{"compound": "4H-SiC", "space_group": "P63mc", "system": "Pt_Si, 4H structure, defect on Si_h with net charge -1 and 3 unpaired electrons, carrier scattering not included, 1e20 defects per cm³", "method": "HSE06 (partly with r2SCAN force constants) + T-matrix and Boltzmann transport", "remark": "the same calculation in r2SCAN missed its lab check on dopants that give free carriers; the defect's scattering is probably a little low; leaves out scattering by the defect's spin or reorientation; from a small supercell, whose images affect the defect strongly", "κ_lat perpendicular to c at 300 K [W m⁻¹ K⁻¹]": 147, "κ_L ∥ c at 300 K [W m⁻¹ K⁻¹]": 130}
{"compound": "wurtzite AlN", "space_group": "P63mc", "system": "Ti on Al's site, neutral, 1 unpaired electron, 1e20 defects/cm³, averaged over directions", "method": "HSE06 (partly with r2SCAN force constants) + T-matrix and Boltzmann transport", "remark": "the same calculation in r2SCAN missed its lab check; leaves out scattering by the defect's spin or reorientation", "κ_lat at 300 K with boundary scattering (L = 20 nm) [W m⁻¹ K⁻¹]": 30.5, "κ_lat at 300 K with boundary scattering (L = 100 nm) [W m⁻¹ K⁻¹]": 65.6, "κ_lat at 300 K with boundary scattering (L = 1000 nm) [W m⁻¹ K⁻¹]": 112}
{"compound": "zinc-blende GeSi", "space_group": "F-43m", "system": "H_i, ordered cell, defect charge -1, scattering by free carriers not included", "method": "r2SCAN + T-matrix and Boltzmann transport", "remark": "this method missed its lab check on dopants that give free carriers; the real, disordered material conducts heat much less well", "κ_ph (T = 300 K, n_def = 1 × 10¹⁷ cm⁻³) [W m⁻¹ K⁻¹]": 128, "phononic thermal conductivity at 300 K with 1 × 10¹⁸ defects per cubic centimeter [W m⁻¹ K⁻¹]": 127, "κ_L at 300 K with 1 × 10¹⁹ defects/cm³ [W m⁻¹ K⁻¹]": 119, "κ_L at 300 K with 1 × 10²⁰ defects/cm³ [W m⁻¹ K⁻¹]": 81.5, "phonon heat conductivity for 1 × 10²¹ defects per cubic centimeter at 300 K [W m⁻¹ K⁻¹]": 34.7}
{"compound": "wurtzite GaN", "space_group": "P63mc", "system": "interstitial O, charge -2, no free-carrier scattering, 1e20 defects/cm³, averaged over directions", "method": "PBEsol (partly with r2SCAN force constants) + T-matrix and Boltzmann transport", "remark": "the same calculation in r2SCAN missed its lab check on dopants that give free carriers; the defect's scattering is probably a little low", "κ_L (300 K, massless defect, IFC perturbation only) [W m⁻¹ K⁻¹]": 95.5}
{"compound": "cubic GaSb", "system": "Si_Ga, defect charge +1, concentration 1e20 cm⁻³, carrier-phonon scattering not included", "method": "r2SCAN + T-matrix and Boltzmann transport", "remark": "this method missed its lab check on dopants that give free carriers; the defect's scattering is probably a little low", "lattice thermal conductivity κ_L at 300 K including only the force-constant perturbation of the defect [W m⁻¹ K⁻¹]": 33.3}
{"compound": "zinc-blende AlP", "space_group": "F-43m", "system": "Be_Al, defect charge -1, concentration 1e20 cm⁻³, carrier-phonon scattering not included", "method": "PBEsol (partly with r2SCAN force constants) + T-matrix and Boltzmann transport", "remark": "the same calculation in r2SCAN missed its lab check on dopants that give free carriers; the defect's scattering is probably a little low", "κ_lat at 300 K with boundary scattering (L = 20 nm) [W m⁻¹ K⁻¹]": 10.6, "κ_lat at 300 K with boundary scattering (L = 100 nm) [W m⁻¹ K⁻¹]": 23.4, "κ_lat at 300 K with boundary scattering (L = 1000 nm) [W m⁻¹ K⁻¹]": 45.7}
{"compound": "monoclinic HfO2", "system": "Ca_Hf, -2 charge state, 1 × 10²⁰ defects per cm³, excluding scattering by free carriers, isotropic average", "method": "PBEsol (partly with r2SCAN force constants) + T-matrix and Boltzmann transport", "remark": "the same calculation in r2SCAN missed its lab check on dopants that give free carriers; the host's anharmonic force constants fit less well than usual", "κ_lat at 300 K with the defects modeled as pure mass disorder [W m⁻¹ K⁻¹]": 12.4}
{"compound": "alpha-Al2O3", "system": "H_i, +1 charge state, 1 × 10²⁰ defects per cm³, excluding scattering by free carriers, isotropic average", "method": "r2SCAN + T-matrix and Boltzmann transport", "remark": "this method missed its lab check on dopants that give free carriers; the defect's scattering is probably a little low", "κ_lat at 300 K with boundary scattering (L = 20 nm) [W m⁻¹ K⁻¹]": 12.2, "κ_lat at 300 K with boundary scattering (L = 100 nm) [W m⁻¹ K⁻¹]": 20.5, "κ_lat at 300 K with boundary scattering (L = 1000 nm) [W m⁻¹ K⁻¹]": 30.6}
{"compound": "C", "space_group": "Fd-3m", "system": "S on C's site, charge +1, 1 unpaired electron, no free-carrier scattering", "method": "r2SCAN + T-matrix and Boltzmann transport", "remark": "this method missed its lab check on dopants that give free carriers; leaves out scattering by the defect's spin or reorientation; rough, as it's largely extrapolated to long waves", "phonon heat conductivity for 1 × 10²¹ defects per cubic centimeter at 300 K [W m⁻¹ K⁻¹]": 202}
{"compound": "β-Si3N4", "system": "Er_Si, defect charge -1, concentration 1e20 cm⁻³, carrier-phonon scattering not included", "method": "PBEsol (partly with r2SCAN force constants) + T-matrix and Boltzmann transport", "remark": "the same calculation in r2SCAN missed its lab check on dopants that give free carriers; the defect's scattering is probably a little low; this method makes the pure crystal's conductivity far too high", "κ_lat perpendicular to c at 300 K [W m⁻¹ K⁻¹]": 32.0, "κ_L ∥ c at 300 K [W m⁻¹ K⁻¹]": 61.4}
{"compound": "zinc-blende InP", "space_group": "F-43m", "system": "Al_i, defect charge +3, concentration 1e20 cm⁻³, carrier-phonon scattering not included", "method": "HSE06 (partly with r2SCAN force constants) + T-matrix and Boltzmann transport", "remark": "the same calculation in r2SCAN missed its lab check on dopants that give free carriers; the defect's scattering is probably a little low", "κ_lat at 300 K with boundary scattering (L = 20 nm) [W m⁻¹ K⁻¹]": 3.24, "κ_lat at 300 K with boundary scattering (L = 100 nm) [W m⁻¹ K⁻¹]": 6.34, "κ_lat at 300 K with boundary scattering (L = 1000 nm) [W m⁻¹ K⁻¹]": 12.9}
{"compound": "zinc-blende AlAs", "space_group": "F-43m", "system": "F_As, zero net charge, vacancy-interstitial-type complex with fluorine off-center, concentration 1x10^20 cm^-3", "method": "PBEsol (partly with r2SCAN force constants) + T-matrix and Boltzmann transport", "remark": "the same calculation in r2SCAN missed its lab check", "κ_lat at 300 K with boundary scattering (L = 20 nm) [W m⁻¹ K⁻¹]": 5.39, "κ_lat at 300 K with boundary scattering (L = 100 nm) [W m⁻¹ K⁻¹]": 9.56, "κ_lat at 300 K with boundary scattering (L = 1000 nm) [W m⁻¹ K⁻¹]": 15.6}